DFT results

When CsYSnBr₆ (P312, trigonal) is calculated with r2SCAN+rVV10, the elastic stiffness constant C11 is 23.2 GPa, the elastic stiffness constant C12 is 20.2 GPa, the elastic stiffness constant C13 is 9.3 GPa, the elastic stiffness constant C33 is 6.9 GPa, the elastic stiffness constant C44 is 5.8 GPa and the elastic stiffness constant C15 is 2.9 GPa.
We ran r²SCAN on MoPt2Au (P4/mmm) and found that its elastic stiffness constant C11 is 368 GPa, its elastic stiffness constant C12 is 136 GPa, its elastic stiffness constant C13 is 186 GPa, its elastic stiffness constant C33 is 291 GPa, its elastic stiffness constant C44 is 62.3 GPa and its elastic stiffness constant C66 is 69.6 GPa.
When Pb₂Bi₂Te₄S (P3̄m1, trigonal) is calculated with r2SCAN+rVV10, the elastic stiffness constant C11 is 75.2 GPa, the elastic stiffness constant C12 is 21.1 GPa, the elastic stiffness constant C13 is 23.2 GPa, the elastic stiffness constant C33 is 41.1 GPa, the elastic stiffness constant C44 is 25.3 GPa and the elastic stiffness constant C14 is -12.3 GPa.
We ran r2SCAN+rVV10 on RbBiGeS₄ (P2₁/c, monoclinic) and found that its elastic stiffness constant C46 is -0.1 GPa.